First-principles data

We ran PBEsol on neutral antisite selenium on the antimony sublattice (next to 3 S and 3 Se) in a sheet of Sb₂SSeTe (cell size N_atoms = 35) and found that its thickness t measured between outermost atomic centres is 7.045 angstrom, its average outward displacement of the defect's nearest neighbors is 0.065 angstrom and its maximum host-atom displacement Δr_max is 0.476 angstrom. When a freestanding sheet of monoclinic ordered MoS₁.₂₅Se₀.₂₅Te₀.₅ (Cm) (2 layers thick) is calculated with PBE0@PBE, the computed direct gap Eg,dir is 1.898 eV. When a neutral Al vacancy in GaAlO3 (R32) (40-atom cell, from the pure elements) is calculated with PBE, the energy of formation is 11.63 eV. When a neutral arsenic monovacancy in orthorhombic CrZn₃As₂Cl₂ (Cmm2) (32-atom supercell, referenced to the pure elements) is calculated with SevenNet-l3i5 (machine-learned potential) (remark: doubtful: it relaxed to a cell whose proportions differ from the given one's by over 8%), the energy of formation is 0.82 eV.